First-principles data

elementary step CH3CHCH2* → CH3CCH2* + H* on the Al-terminated (110) surface of γ-TiAl by rev-vdW-DF2 (remark: this method missed its lab check) -> activation barrier from the adsorbed reactant 0.45 eV, energy of the transition state relative to the gas-phase reactant 0.05 eV
reaction Mo(N(CH3)2)4* → Mo(N(CH3)2)3* + N(CH3)2* on Mo(110) precovered with 4.6 NH per nm², in-plane cell area 1.75 nm² by optB88-vdW//rev-vdW-DF2 (remark: the same calculation in rev-vdW-DF2 missed its lab check on clean surfaces' barriers; the top lies below the separated reactants or products) -> activation barrier from the adsorbed reactant -0.02 eV, energy of the transition state relative to the gas-phase reactant -2.95 eV, energy of the transition state less that on the clean surface, both relative to the gas 0.98 eV